First-principles data

Crystal, Space group, Case, Theory, Remark, Result
trigonal HgBe2SSe2, "P3m1, No. 156", -, Hartree-Fock, -, computed minimum direct band gap 7.576 eV
tetragonal manganese indium germanide Mn2InGe, "P4/mmm, No. 123", -, HSE, doubtful: it relaxed to a cell whose proportions differ from the given one's by over 8%, net magnetization 2.16 Bohr magnetons per atom
rhombohedral As2SSe2, "R-3m, No. 166", "(0001)-plane biaxial strain: +3%, cell clamped out of plane", rVV10, -, min. optical phonon freq. at Γ (imag. as negative) -68.86 cm-1
MgCdZnS3, Cm, -, HISS, -, computed electronic band gap 3.67 eV
monoclinic ZnSbO2I, "P21/m, No. 11", -, mTASK, doubtful, hole eff. mass (directional harmonic avg.) 1.029 m_e
rhombohedral rubidium cobalt fluoride RbCoF6, "R-3m, No. 166", keeping the RbIrF6 lattice, DFT-LDA, -, net magnetization 0.25 Bohr magnetons per atom
monoclinic strontium tantalum fluoride SrTaF7, "P21/m, No. 11", -, DFT-LDA, doubtful: it includes the strain energy of another functional's geometry, ΔE_f -3.77 eV/atom
monoclinic LiSeO3F, "C2/m, No. 12", -, HSE06+D3(BJ), -, average electron effective mass 0.74 m_e
trigonal BaMoAsO6, "P312, No. 149", -, SevenNet-l3i5 (machine-learned potential), -, atomic volume 15.1 Å3/atom
rhombohedral potassium sodium gold phosphide KNa2Au3P2, "R-3m, No. 166", sheared by +1.5% between the [1-100] and [0001] axes, rev-vdW-DF2, -, E_strain 0.170 meV/atom; shear stress component 0.279 GPa
tetragonal yttrium cobalt palladium carbide Y2CoPdC, "P4/mmm, No. 123", -, GGA-PBEsol, -, elastic stiffness coefficient c33 377.2 GPa; elastic stiffness coefficient c44 33.57 GPa; polarization-averaged intraband plasma energy 4.581 eV; in-plane Drude plasma frequency 3.621 eV; ω_p ∥ c 6.061 eV; ρ × λ (directional average) 12.86 10⁻¹⁶ Ω m²
tetragonal LiIn2SbTe2, "I-4m2, No. 119", (110) plane strained biaxially by +0.75%, GGA-PBEsol, -, min. optical phonon freq. at Γ (imag. as negative) 35.90 cm-1
HfZr2TiO8, Cmmm, -, PET-OMAD-S (machine-learned potential), -, atomic volume 12.0 Å3/atom
rhombohedral palladium silicide Pd2Si, "R-3m, No. 166", -, GGA-PBEsol, without LO-TO splitting, highest Γ-point phonon frequency 324 cm-1
Ti3Ir2CuGaAl2, Amm2, -, SevenNet-l3i5 (machine-learned potential), without LO-TO splitting, highest Γ-point phonon frequency 328 cm-1
hexagonal MnCuGa intermetallic, "P63/mmc, No. 194", (11-20) plane strained biaxially by +1.6%, r²SCAN, -, min. optical phonon freq. at Γ (imag. as negative) 82.28 cm-1